Computed values

At the DFT-PBEsol level, the (11-20) surface of Mg3SSeTe (space group P3m1) (6.4 Å film) shows a calculated smallest direct gap of 2.333 eV.
According to DFT-PBEsol, the (100) face of Zn5S2Se2Te (space group Imm2) (8.0 Å film) has a calculated smallest direct gap of 1.510 eV.
At the PBE0@PBE level, WMoS3Se (space group Cm) shows a calculated smallest direct gap of 2.740 eV.
According to DFT-HSE06, the (100) face of Sr2ZrTiO6 (space group I4/m) (11.4 Å film) has a calculated smallest direct gap of 4.531 eV.